Computed values

Formula	Symmetry	Case	Method	Remark	Result
PtCs₄O₄	I4/m, no. 87	-	r²SCAN	-	near-Fermi-level density of states (DOS, window half-width ≈ 0.4 eV) 0.737 states/eV per atom
CdMg₂CaTe₄	I4/mmm, no. 139	-	rMS-RPBEl	-	computed band gap Eg 0.4 eV
stannite AZTS	-	Gd_Ag, 1 out of 8	HSE06	-	computed maximum bandgap in the neighbourhood of the Fermi energy 0.740 eV; computed E_LUMO − E_HOMO 0.000 eV
PdIr₃Ca₂Ge₄	P4̄m2, no. 115	V_Ir⁰ (4-fold site), simulation box of 30 atoms	r²SCAN	-	near-Fermi-level density of states (DOS, window half-width ≈ 0.4 eV) 0.488 states/eV per atom
Zn₄CdO₅	I4̄, no. 82	(100) face, film thickness 7.3 Å	optPBE-vdW	-	IP 6.1 eV
ZnPd₃La₂Ge₄	P4̄m2, no. 115	Znᵢ⁰, simulation box of 30 atoms	r²SCAN	-	near-Fermi-level density of states (DOS, window half-width ≈ 0.4 eV) 0.353 states/eV per atom
YMg₃Ca₂	P4/mmm, no. 123	Cd_Mg (14-fold site), 1 out of 12	r²SCAN	-	near-Fermi-level density of states (DOS, window half-width ≈ 0.4 eV) 0.837 states/eV per atom
Al₃Cu₂	P3̄m1, no. 164	Pb_Cu, 1 out of 12	r²SCAN-L	-	near-Fermi-level density of states (DOS, window half-width ≈ 0.4 eV) 0.287 states/eV per atom
Sc₂MgBr₆	C2/m, no. 12	two-dimensional crystal, thickness 1 layer	r²SCAN+D3(BJ)	-	mean distance to the closest neighbouring atom 2.673 Å; separation of the outermost nuclei along the surface normal 3.518 Å; a 3.756 Å; cell length b 19.82 Å
Ga₅N₂As₃	C2, no. 5	V_N⁰, 30-atom cell, chemical potentials of the pure elements	PBEsol	-	formation enthalpy 2.0 eV
Nb2Pd	Fmmm	-	HSE06	-	near-Fermi-level density of states (DOS, window half-width ≈ 0.2 eV) 0.577 states/eV per atom; average vF 6.127 10⁵ m/s
Al₆BAs₇	R3m, no. 160	Pb_Al (site 2 of 6), 1 out of 24	TASK	doubtful: the moment doesn't fit the electron count, so bands are partly filled on this k-mesh	M_tot per cell 0.597 μ_B; maximum local spin moment 0.077 μ_B
BaI4	P-1	(100) surface, 11.5 Å film	r²SCAN+D3(BJ)-ATM	-	computed direct band gap 1.772 eV
SnMnF₆	P1̄, no. 2	-	HSE06	-	computed maximum bandgap in the neighbourhood of the Fermi energy 4.113 eV; computed E_LUMO − E_HOMO 4.113 eV; maximum local spin moment 4.481 μ_B
rock salt neptunium monoantimonide	-	(001) face, film thickness 15.3 Å	PBEsol	-	work function φ 4.0 eV
Sn₃ZnRh₄Sr₂	C222, no. 21	Sb_Sn (5-fold site), 1 out of 9	HSE06	-	near-Fermi-level density of states (DOS, window half-width ≈ 0.4 eV) 0.374 states/eV per atom